Calculated properties

| compound | symmetry | case | functional | remark | result |
|---|---|---|---|---|---|
| amorphous indium gallium zinc oxide with an atomic ratio of In:Ga:Zn = 10:1:1 | - | In atom (bonded to 5 O; 3.59 Å from the defect) at an O vacancy (charge 0; the missing O was bonded to 2 In and 1 Ga; nearest metals Ga at 1.8 Å, In at 2.1 Å, In at 2.6 Å, In at 3.1 Å and In at 3.2 Å) | r2SCAN meta-GGA | such values missed their lab check, which had only other elements; a learned potential made the glass; it may ionize in a larger cell; the sign means little, as η is near 1 | quadrupole coupling C_Q of ¹¹⁵In -133 MHz; field-gradient asymmetry η 1 |
| CH2C(CH)CH2/Ru(10-15) | - | - | optB88-vdW//rev-vdW-DF2 | the same calculation in rev-vdW-DF2 missed its lab check | formation energy (against CH4(g) and H2(g)) 2.40 eV |
| C2H2* dissociation to 2 CH* on the Rh(111) surface covered with 6.0 CO per nm² | - | 1.01 nm² cell | harmonic transition-state theory on r2SCAN+rVV10//rev-vdW-DF2 | the same calculation in rev-vdW-DF2 missed its lab check on clean surfaces' barriers; the slab's lower magnetic state isn't used | log10 of the forward rate constant in s⁻¹ (200 °C) 5.9; log10 of the forward rate constant in s⁻¹ (300 °C) 7.1; log10 of the forward rate constant in s⁻¹ (400 °C) 8.0; log10 of the backward rate constant in s⁻¹ (300 °C, per site at unit coverages) 2.9 |
| gas-phase dissociation Cu(acac)(PF3) → Cu(acac) + PF3 | - | acac: acetylacetonato | ωB97M-V//ωB97X-D3(BJ) | not checked against measurements | bond dissociation energy at 0 K 1.32 eV |
| gaseous α-terpinene | - | name: 1-isopropyl-4-methyl-1,3-cyclohexadiene | CCSD(T)//ωB97X-D3(BJ) | - | vertical ionization energy 7.83 eV; adiabatic ionization energy 7.56 eV |
| amorphous SiO2 with 4.1 OH groups/nm² | - | C atom (in C2H8N, which has no bond to the surface; bonded to 3 H and N; one of 2 alike) of reacted HNMe2 (turned into C2H8N (with H from the slab, with no bond to the surface)), coverage 0.69 per nm² | r2SCAN ΔSCF on r2SCAN+rVV10 geometries | its lab check passed, but had no case like this; one small patch, and a learned potential made the glass; the surface is metastable, as it has a lower form; other products may be lower | core-level C 1s binding energy (from the vacuum level of the adsorbate-free surface, calibrated to one measured line) 292.20 eV |
| amorphous TiO2 with 4.1 OH/nm² | - | HfCl4 adsorbed on a full inhibitor layer of bis(dimethylamino)dimethylsilane (bound by SiMe2(NMe2)2 + H* → SiC4H12N* + C2H7N; 2.0 per nm²), 1.46 nm² cell, gas at 10 Pa | transition-state theory on HSE06-D3(BJ)//r2SCAN+rVV10 | not checked against measurements; one patch of a glass that a learned potential made; with estimated vibrations | log10 of the equilibrium fractional coverage by the intact molecule, ignoring reactions (250 °C) -0.2 |
| grain-boundary Si in bcc W, S3 (112)[1-10] symmetric tilt boundary | - | substituting on the most open W site, one solute atom per 0.74 nm² | r2SCAN meta-GGA | this method missed its lab check | segregation energy from a substitutional site in bulk W (negative if bound) -0.03 eV |
| rutile stannic oxide | P42/mnm | complex formed by a Ga-on-Sn substitution and an interstitial H atom, in its lowest form at each charge | HSEsol | not checked against measurements | transition level above valence band (+1/0) 0.17 eV; pressure coefficient of the transition level's height above the valence band (+1/0) -7 meV/GPa; pressure coefficient of the transition level's depth below the conduction band (+1/0) 60 meV/GPa |
| h-boron nitride | P63/mmc | complex formed by a vacancy on the B sublattice and an interstitial H atom, at the measured lattice, charge -2, C1 symmetry, local vibrational mode: the only one, mainly a stretch of N-H | HSE06 hybrid DFT | the structure may be metastable in r2SCAN; rough, as the stretch pulls hard on its neighbours | harmonic wavenumber 2833 cm-1 |
| gas-phase dissociation MoH2Cl4⁻ (rearranged) → MoHCl4 + H⁻ | - | - | ωB97M-V//ωB97X-D3(BJ) | not checked against measurements; unsure, as CCSD(T) disagrees | dissociation energy at 0 K 5.01 eV |
| elementary step SiClN(CH3)2* + * → N(CH3)2* + SiCl* on tetragonal MoSi2(112) with Si termination | - | - | harmonic transition-state theory on rev-vdW-DF2 | this method missed its lab check on barriers; the surface itself rearranges | log10 of the backward rate constant in s⁻¹ (300 °C, per site at unit coverages) 10.5 |